DFT results

A15 Nb3In, P = 12 GPa; r2SCAN; density of states within about 0.2 eV of the Fermi level 1.364 states/eV per atom
Pd2NiSn (Fm-3m), same cell size and shape as Pd2AgSn; HSE06; density of states within about 0.2 eV of the Fermi level 0.555 states/eV per atom; spin polarisation near the Fermi level -42.09 %; largest spin moment on one atom 0.996 μB
Ti2CuAl5 (P4/mmm); mBEEF; density of states within about 0.2 eV of the Fermi level 0.897 states/eV per atom
Sc2RhZn (Fm-3m); LAK; density of states within about 0.2 eV of the Fermi level 0.529 states/eV per atom; mean Fermi velocity 5.943 10⁵ m/s
HfZrW2Ge2 (I4mm); MS0; density of states within about 0.2 eV of the Fermi level 0.469 states/eV per atom
Ni3GaSi2 (P6/mmm); PBEsol; density of states within about 0.2 eV of the Fermi level 0.345 states/eV per atom; shear modulus (Hill average) 87.56 GPa; Young's modulus (Hill average) 225.1 GPa; elastic constant C11 294.2 GPa; elastic constant C12 127.7 GPa; elastic constant C13 94.06 GPa
MgNb2Ni3 (P4/mmm), (001) biaxial strain, ε = +0.8%; r²SCAN+rVV10; density of states within about 0.2 eV of the Fermi level 0.721 states/eV per atom
InAl3 (Cmmm); r²SCAN+SOC; density of states within about 0.2 eV of the Fermi level 0.395 states/eV per atom